Simulation summary

Calculations on K₃HS₂O₈ [C2/c] with r²SCAN yield a dNN(H–O) of 1.21 angstrom, a dNN(S–O) of 1.46 angstrom and a dNN(K–O) of 2.70 angstrom.
Calculations on CaLa3Al8 [P3m1] with r²SCAN yield an electron occupation of the 5d subshell per lanthanum atom of 2.4, a mean energy of the filled lanthanum 5d states measured from the Fermi level of -2.00 eV, an electron occupation of the 4f subshell per lanthanum atom of 0.2, a mean energy of the filled lanthanum 4f states measured from the Fermi level of -1.29 eV, an electron occupation of the 3p subshell per aluminum atom of 2.1 and a mean energy of the filled aluminum 3p states measured from the Fermi level of -2.74 eV.
With r²SCAN, we obtain for NaHg2O2I [P6222] a band-gap shift per unit pressure of 18.6 meV/GPa, a calculated band-gap deformation potential dE_g/d ln V of -0.64 eV, a calculated change in the smallest direct energy gap per unit volumetric strain of 0.97 eV and a bulk modulus −V(∂P/∂V) of 34.5 GPa.
Calculations on ordered Sr₀.₅Ca₀.₅PdIn₂ [Amm2] with r²SCAN yield a real permittivity ε′ at 633 nm of -2.2 and an imaginary part of the dielectric constant at a wavelength of 633 nm of 15.
Calculations on intermetallic Y₂Ru₂Sn [C2/c] with r²SCAN yield an atomic volume of 22 A^3/atom.
Calculations on intermetallic Sr₂LaZn₆ [P6/mmm] with r²SCAN yield a modulus of rigidity of 16.7 GPa, an E of 44.6 GPa, a Poisson's ratio of 0.34, a D_calc of 5.37 g/cc, a bulk modulus −V(∂P/∂V) of 43.8 GPa and an A^U of 0.19.
With r²SCAN, we obtain for intermetallic BaLaIn₆ [Pmm2] a formation enthalpy of -0.5 eV atom⁻¹.
Calculations on ordered Na₁.₅Li₀.₅NpSe₃ [C2/m] with r²SCAN+rVV10 yield an EFG Vzz (Li) of 0.015 ×10²¹ V/m², a (Vxx − Vyy)/Vzz at the Li site of 0.11, a magnitude of the Li quadrupole coupling constant of 0.014 MHz and a highest nuclear quadrupole resonance frequency of lithium of 0.007 MHz.
Calculations on MgAu3Ga [Pmmn] with r²SCAN yield a λ_dip (reflectance) of 700 nm and a dip reflectance of 67 %.
Calculations on C₂₂H₁₈Cl₂N₂Pd [P-1] with HSE06 yield a calculated band gap of 3.9 eV.
With r²SCAN, we obtain for intermetallic Ba₃ScZn₄ [P4/mmm] a Ba 5d partial density of states at the Fermi level per eV per Ba atom of 0.77, a Sc 3d partial density of states at the Fermi level per eV per Sc atom of 1.11 and a Zn 3d partial density of states at the Fermi level per eV per Zn atom of 0.007.
Calculations on Mn₂TaSe₄ (manganese tantalum selenide) [P-1] with r²SCAN yield an electron occupation of the 3d subshell per manganese atom of 5.3, a mean energy of the filled manganese 3d states measured from the Fermi level of -3.38 eV, an electron occupation of the 5d subshell per tantalum atom of 3.8, an electron occupation of the 4p subshell per selenium atom of 4.7 and a mean energy of the filled selenium 4p states measured from the Fermi level of -3.53 eV.
With r²SCAN, we obtain for Y2AgGa2 [C2/m] a reflectance at a wavelength of 450 nm of 40 %, a reflectance at a wavelength of 550 nm of 44 %, a reflectance at a wavelength of 633 nm of 53 % and a reflectance at a wavelength of 650 nm of 54 %.
With r²SCAN, we obtain for Ti6Bi2N [P-3m1] a bulk modulus −V(∂P/∂V) of 111 GPa.
Calculations on LaGe₅ (lanthanum germanide) [Immm] with r²SCAN yield an electron occupation of the 4p subshell per germanium atom of 2.5 and a mean energy of the filled germanium 4p states measured from the Fermi level of -3.32 eV.
With r²SCAN, we obtain for Ti₂MnSi₂ (titanium manganese silicide) [Immm] a formation enthalpy of -0.7 eV atom⁻¹.
Calculations on intermetallic Sr₃Pd₂Bi₃ [Cmcm] with r²SCAN+rVV10 yield an average interband ε₂ between 800 and 2500 nm of 15.
Calculations on Tl₃RuCl₇ (thallium ruthenium chloride) [Cm] with r²SCAN+rVV10 yield a site-averaged Ru spin moment (incl. induced contributions) of 2 μB.
With r²SCAN, we obtain for YMgZn17 [R3m] an electron occupation of the 4d subshell per yttrium atom of 3.2, a mean energy of the filled yttrium 4d states measured from the Fermi level of -2.16 eV, an electron occupation of the 3d subshell per zinc atom of 10 and a mean energy of the filled zinc 3d states measured from the Fermi level of -7.92 eV.
With r²SCAN, we obtain for intermetallic V₂Fe [I4/mmm] a formation enthalpy of -0.1 eV atom⁻¹.
Calculations on Sc₂C (discandium carbide) [P-3m1] with r²SCAN yield a worst-axis ρ0λ of 55.4 ×10⁻¹⁶ Ω m².
Calculations on intermetallic Na₅Sr₃ [P4/mmm] with r²SCAN yield an unscreened free-electron (Drude) plasma energy of 3.94 eV, a lowest bulk plasmon energy of 5.45 eV, a Q_LSP (−ε′/ε″) at 633 nm of 4.0, a solar-weighted absorptance of an optically thick sample of 16 %, a T_lum (film thickness 10 nm) of 74 % and a width of the hyperbolic frequency range of 0.00 eV.
Calculations on K₂AgUSe₄ (potassium silver uranium selenide) [P2/m] with r²SCAN+rVV10 yield an unsigned on-site spin magnetic moment (U, w/ SOC) of 1.31 μB.
With r²SCAN, we obtain for intermetallic Y₃Co₂Ni [P4/mmm] a small-sphere absorption in water over the 400–700 nm range of 16 μm²/μm³ and a small-sphere absorption in water over the 700–1350 nm range of 7.2 μm²/μm³.
Calculations on intermetallic Zr₃Fe₇ZnAl [R3m] with r²SCAN yield a NN Fe–Fe separation of 2.43 angstrom, a dNN(Fe–Zn) of 2.53 angstrom, a dNN(Zr–Fe) of 2.82 angstrom, a dNN(Fe–Al) of 2.85 angstrom and a dNN(Zr–Zn) of 2.91 angstrom.
Calculations on URuSb₂ (uranium ruthenium antimonide) [P4/nmm] with r²SCAN (remark: metallic, and in good metals electrons carry most of the heat) yield a ratio of bulk modulus to shear modulus of 1.50, a compressional wave velocity of 3.90 km s⁻¹, a transverse sound velocity of 2.32 km s⁻¹, a mean acoustic wave velocity of 2.57 km s⁻¹, a θD of 269 K and a minimum lattice contribution to the thermal conductivity of 0.59 W/m-K.
Calculations on ordered AgGa₀.₂₅Al₀.₇₅ [C2/m] with r²SCAN yield a width of the hyperbolic frequency range of 0.00 eV and an average interband ε₂ between 800 and 2500 nm of 44.
Calculations on Cs₂Ti(IO₃)₆ [R-3] with r²SCAN yield an average Cs Bader charge of 0.91 e, an average Ti Bader charge of 2.41 e, an average I Bader charge of 2.71 e and an average O Bader charge of -1.14 e.
Calculations on C₁₈H₁₄N₂O₂S₂ [P2₁/c] with r²SCAN+rVV10 yield an average C Bader charge of 0.19 e, an average H Bader charge of 0.06 e, an average O Bader charge of -1.16 e, an average N Bader charge of -1.27 e and an average S Bader charge of 0.23 e.
Calculations on BiTiS3 [Pnma] with r²SCAN+rVV10 yield a formation enthalpy of -1.0 eV atom⁻¹.
Calculations on Na₄ZnCr₃O₈ (sodium zinc chromium oxide) [R-3m] with r²SCAN+U yield a plasma energy of 0.94 eV, a root-mean-square Fermi velocity of 1.01 ×10⁵ m/s, an interconnect figure of merit ρλ of 59.7 ×10⁻¹⁶ Ω m², a ħω_p,min of 0.58 eV, a maximum plasma frequency of 1.08 eV and a product of resistivity and electron mean free path along the most favourable axis of 48.0 ×10⁻¹⁶ Ω m².
With r²SCAN, we obtain for intermetallic Cu₅Ag₂ [I4/mmm] an imaginary dielectric function ε2 (interband only) at 3 eV of 5.2 and an imaginary dielectric function ε2 (interband only) at 5 eV of 5.1.